Calculated properties

Within HSE06, LaY₄ScO₉ (Cm) is found to have a computed minimum direct band gap of 5.412 eV.

Mg₂Sc₃MnS₈ (R-3m) was studied in PBEsol, where its net spin moment equals 0.29 Bohr magnetons per atom.

Si2SSe3 (C2/m) (C2/m order with 50% unlike pairs) was studied in HSEsol (remark: doubtful: it includes the strain energy of another functional's geometry), where its energy difference ΔE with respect to the Cm ordered configuration equals 0.124 meV per atom.

mercurous fluoride (I4/mmm) (under 1 GPa) was studied in vdW-DF-cx (remark: without LO-TO splitting), where its highest Γ-point phonon frequency equals 314 cm⁻¹.

MgMoF₆ (P-31c) was studied in r2SCAN, where its net spin moment equals 0.25 Bohr magnetons per atom.

Pt₂CuAl (P2/m) (+1% strain applied along the [001] axis) was studied in PBEsol, where its N(E) within ~0.2 eV of E_F equals 0.504 states/eV per atom, its Fermi velocity averaged over the Fermi surface equals 5.008 10⁵ m/s, its energy relative to the unstrained structure equals 0.492 meV per atom and its uniaxial stress (tension positive) equals 1.380 GPa.

Within PBEsol, Fe₁₄AlSn (Cmmm) (under biaxial strain of +1% in the (010) plane) is found to have a N(E) within ~0.4 eV of E_F of 0.938 states/eV per atom, a spin polarization ratio near the Fermi energy of -3.97 %, a highest spin magnetic moment among all atomic sites of 2.391 μ_B, an energy relative to the unstrained structure of 2.284 meV per atom and an average in-plane stress (tensile positive) of 3.313 GPa.

ordered GeSe₀.₅S₁.₅ (Pmc2₁) was studied in PET-OMat-S (machine-learned potential) (remark: without LO-TO splitting), where its highest Γ-point phonon frequency equals 456 cm⁻¹.